Simulation summary

| crystal | space group | case | theory | result |
|---|---|---|---|---|
| CsCl-type CoFe | - | +3% [111] uniaxial strain | EAM (force field) | elastic strain energy 8.794 meV/atom; uniaxial stress (tension positive) 7.810 GPa |
| monoclinic In₂Ga₃Al₃N₈ | Pm | (100) plane strained biaxially by -0.5% | GGA-PBEsol | elastic strain energy 0.612 meV/atom; avg. in-plane stress (+ = tension) -1.527 GPa |
| monoclinic In₃BAs₄ | Pm | +1.5% [010] uniaxial strain | PET-OMat-S (machine-learned potential) | elastic strain energy 1.089 meV/atom; uniaxial stress (tension positive) 0.943 GPa |
| orthorhombic Cd₂HgS₃ | Imm2 | -2.25% biaxial strain parallel to (001), zero out-of-plane strain | MACE-MPA-0+D3(BJ) (machine-learned potential) | elastic strain energy 10.01 meV/atom; avg. in-plane stress (+ = tension) -2.937 GPa |
| monoclinic BaMoP₂O₈ | C2/m | (001) plane strained biaxially by +0.8% | PET-OMat-S (machine-learned potential) | elastic strain energy 0.762 meV/atom; avg. in-plane stress (+ = tension) 1.005 GPa |
| tetragonal LiZnPS₄ | I4̄ | (001) plane strained biaxially by -1.5% | DFT-LDA | elastic strain energy 0.882 meV/atom; avg. in-plane stress (+ = tension) -0.468 GPa |
| hcp Zn | P63/mmc | +2.25% biaxial strain in the (11-20) plane, other dimensions held | SevenNet-l3i5 (machine-learned potential) | elastic strain energy 5.903 meV/atom; avg. in-plane stress (+ = tension) 2.526 GPa |
| rhombohedral HgZnSSe | R3m | (0001) plane strained biaxially by -1% | GGA-PBEsol | elastic strain energy 1.467 meV/atom; avg. in-plane stress (+ = tension) -0.998 GPa |
| trigonal ordered Mg₀.₅Zn₀.₅O | P3m1 | (0001) plane strained biaxially by +0.8% | GGA-PBE | elastic strain energy 1.019 meV/atom; avg. in-plane stress (+ = tension) 1.566 GPa |
| Mo4S3Se5 | P3m1 | -1.6% biaxial strain in the (0001) plane | PBE+D3(BJ) | elastic strain energy 7.561 meV/atom; avg. in-plane stress (+ = tension) -4.036 GPa |
| trigonal LaYS₃ | P3m1 | +2.4% [0001] uniaxial strain | PET-OMAD-S (machine-learned potential) | elastic strain energy 1.980 meV/atom; uniaxial stress (tension positive) 1.055 GPa |
| orthorhombic BaSrZr₂O₆ | Amm2 | (001) plane strained biaxially by -1% | GGA-PBEsol | elastic strain energy 3.023 meV/atom; avg. in-plane stress (+ = tension) -3.172 GPa |
| Pb2ZrTaO6 | P4/mmm | -2.25% biaxial strain in the (001) plane | SevenNet-l3i5 (machine-learned potential) | elastic strain energy 15.53 meV/atom; avg. in-plane stress (+ = tension) -8.148 GPa |
| chalcopyrite AgGaSe₂ | I4̄2d | (001) plane strained biaxially by -1.2% | GGA-PBE | elastic strain energy 1.326 meV/atom; avg. in-plane stress (+ = tension) -0.642 GPa |
| cubic LiCuTi₄S₈ | F4̄3m | +2% [111] uniaxial strain, lateral dimensions fixed | GGA-PBE | elastic strain energy 2.828 meV/atom; uniaxial stress (tension positive) 2.416 GPa |
| hexagonal TiMoN₂ | P6̄m2 | (0001) plane strained biaxially by -0.8% | CHGNet 0.3.0 (machine-learned potential) | elastic strain energy 1.575 meV/atom; avg. in-plane stress (+ = tension) -3.519 GPa |